Computed values

ZrSi2 (Cmcm), free-standing 0.99 nm thick (010) film, 6 atomic layers, both faces Si-terminated and cut 2.14 Å above the next Zr layer by RPBE on rescaled r2SCAN geometries (remark: this method missed its lab check on elements' work functions) -> electron work function 5.19 eV
initially clean ZrN(100) after adsorption of 1.2 O atoms per nm², 0.84 nm² cell by r2SCAN+rVV10 (remark: a rebuilt layer, which a real surface needn't reach) -> electronic work function 3.64 eV, work-function difference, modified minus unmodified surface 1.35 eV
cubic AlPt (P2₁3), freestanding [100]-oriented nanowire, 2.1 nm in diameter,, 116 atoms per repeat, as Al58Pt58 by PBEsol on rescaled r2SCAN geometries (remark: this method missed its lab check on elements' work functions) -> electron work function 4.75 eV
initially bare Al(100), after adsorbing 12.6 N per nm², 1.27 nm² cell by RPBE//r2SCAN+rVV10 (remark: a rebuilt layer, which a real surface needn't reach; r2SCAN+rVV10 missed its lab check on level shifts) -> electronic work function 3.42 eV, work-function difference, modified minus unmodified surface -0.82 eV
cubic nickel (Ni) (Fm3̄m), freestanding [110]-oriented nanowire, 0.87 nm in diameter,, 14 atoms per repeat by r2SCAN on rescaled PBEsol geometries (remark: this method missed its lab check on elements' work functions) -> electron work function 4.52 eV
tetragonal zirconium trialuminide (Al₃Zr) (I4/mmm), freestanding [100]-oriented nanowire, 0.81 nm in diameter,, D023 structure, 12 atoms per repeat, as Al9Zr3 by r²SCAN (remark: this method missed its lab check on elements' work functions; magnetic here, unlike the bulk, perhaps spuriously) -> electron work function 3.88 eV
atomic-Cl-covered Al/Cu-terminated η2-CuAl(001) surface (axes b < c < a), 1.23 nm² cell by rev-vdW-DF2 -> work function of the adsorbate-covered surface at 0.8 per nm² 4.57 eV, mean Bader partial charge summed over each adsorbate, at 0.8 adsorbates per square nanometer -0.84 e, work function of the adsorbate-covered surface at 4.1 per nm² 5.92 eV, mean Bader partial charge summed over each adsorbate, at 4.1 adsorbates per square nanometer -0.80 e, work function of the adsorbate-covered surface at 5.7 per nm² 5.96 eV, mean Bader partial charge summed over each adsorbate, at 5.7 adsorbates per square nanometer -0.78 e
initially bare Ag(111), after adsorbing 3.5 F per nm², 0.86 nm² cell by r2SCAN+rVV10 (remark: this method missed its lab check on level shifts) -> electronic work function 5.57 eV, work-function difference, modified minus unmodified surface 1.07 eV
hexagonal tantalum nitride (TaN) (P6̄m2), freestanding [21̄1̄0]-oriented nanowire, 1.56 nm in diameter,, 52 atoms per repeat, as Ta26N26 by r²SCAN (remark: this method missed its lab check on elements' work functions; magnetic here, unlike the bulk, perhaps spuriously) -> electron work function 4.53 eV
I adsorbed on clean Au(100), coverage 0.7 nm⁻², 1.34 nm² cell by r2SCAN+rVV10 (remark: this method missed its lab check on level shifts) -> electronic work function 5.16 eV, work-function difference, modified minus unmodified surface 0.04 eV
AlCl* on Rh(100), 1.16 nm² cell by rev-vdW-DF2 -> work function of the adsorbate-covered surface at 10.3 per nm² 5.38 eV, mean Bader partial charge summed over each adsorbate, at 10.3 adsorbates per square nanometer 1.16 e, work function of the adsorbate-covered surface at 11.2 per nm² 6.17 eV, mean Bader partial charge summed over each adsorbate, at 11.2 adsorbates per square nanometer 1.21 e
initially adsorbate-free CoSi₂(111) with an outermost Si-Co-Si trilayer, bearing 12.8 adsorbed Br atoms per nm², 1.10 nm² cell by rev-vdW-DF2//r2SCAN+rVV10 (remark: a rebuilt layer, which a real surface needn't reach) -> electronic work function 5.08 eV, work-function difference, modified minus unmodified surface -0.22 eV
cubic hafnium nitride (HfN) (Fm3̄m), freestanding [110]-oriented nanowire, 0.6 nm in diameter,, 8 atoms per repeat, as Hf4N4 by RPBE on rescaled r2SCAN geometries (remark: this method missed its lab check on elements' work functions) -> electron work function 3.37 eV
Ta2N (P-3m1), free-standing 0.98 nm thick (0001) film, 6 atomic layers, both faces Ta-terminated and cut 1.26 Å above the next N layer by RPBE on rescaled r2SCAN geometries (remark: this method missed its lab check on elements' work functions) -> electron work function 4.74 eV
orthorhombic hafnium disilicide (HfSi₂) (Cmcm), freestanding [100]-oriented nanowire, 0.92 nm in diameter,, 15 atoms per repeat, as Hf5Si10 by r²SCAN (remark: this method missed its lab check on elements' work functions; partly reconstructed from the ideal cut; magnetic here, unlike the bulk, perhaps spuriously) -> electron work function 3.94 eV
lone chromium (Cr) atom on free-standing pristine graphene, lattice stretched 2% in both in-plane directions, where it lands, in a periodic sheet of 72 atoms by r2SCAN+rVV10 -> work function of the atom-bearing side 4.11 eV
trigonal Al₃Pd₂ (P3̄m1), freestanding [0001]-oriented nanowire, 0.63 nm in diameter,, 10 atoms per repeat, as Al6Pd4 by PBEsol on rescaled r2SCAN geometries (remark: this method missed its lab check on elements' work functions; counted from a Fermi level inside its gap) -> electron work function 4.40 eV
cubic ruthenium monosilicide (RuSi) (Pm3̄m), freestanding 1.86-nm-thick (110)-oriented thin film, 9 atomic layers by PBEsol on rescaled r2SCAN geometries (remark: this method missed its lab check on elements' work functions) -> electron work function 5.03 eV
trigonal Al₃Cu₂ (P3̄m1), freestanding [0001]-oriented nanowire, 1.22 nm in diameter,, 40 atoms per repeat, as Al24Cu16 by PBEsol on rescaled r2SCAN geometries (remark: this method missed its lab check on elements' work functions) -> electron work function 4.46 eV
AuAl2 (Fm-3m), free-standing 1.04 nm thick (111) film, 9 atomic layers, both faces Al-terminated and cut 0.87 Å above the next Au layer by RPBE on rescaled r2SCAN geometries (remark: this method missed its lab check on elements' work functions) -> electron work function 4.05 eV
otherwise bare NiSi(010) slab (Pnma, with b the smallest lattice parameter) carrying 14.2 O adatoms per nm², 1.13 nm² cell by RPBE//r2SCAN+rVV10 (remark: a rebuilt layer, which a real surface needn't reach; the starting surface has a lower form) -> electronic work function 5.31 eV, work-function difference, modified minus unmodified surface 0.76 eV
Ni adlayer on the Al-terminated Ni₂Al₃(101̄1) surface, 1.21 nm² cell by rev-vdW-DF2 -> work function of the adsorbate-covered surface at 20.7 per nm² 5.14 eV, mean Bader partial charge summed over each adsorbate, at 20.7 adsorbates per square nanometer -0.52 e
tetragonal niobium phosphide (NbP) (I4₁md), freestanding 1.09-nm-thick (112)-oriented thin film, 10 atomic layers, unlike faces with the top one Nb-terminated, with 3.4 O atoms/nm² adsorbed in an ordered layer on the top face by RPBE on rescaled r2SCAN geometries (remark: this method missed its lab check on elements' work functions) -> average work function of the top and bottom surfaces 4.46 eV
adlayer of vtms on Al/Cu-terminated θ-CuAl2(101), 1.88 nm² cell, vtms: vinyltrimethylsilane, SiC5H12 by rev-vdW-DF2 -> work function of the adsorbate-covered surface at 0.5 per nm² 4.41 eV, mean Bader partial charge summed over each adsorbate, at 0.5 adsorbates per square nanometer -1.28 e, work function of the adsorbate-covered surface at 1.1 per nm² 4.27 eV, mean Bader partial charge summed over each adsorbate, at 1.1 adsorbates per square nanometer -1.28 e, work function of the adsorbate-covered surface at 1.6 per nm² 4.23 eV, mean Bader partial charge summed over each adsorbate, at 1.6 adsorbates per square nanometer -1.28 e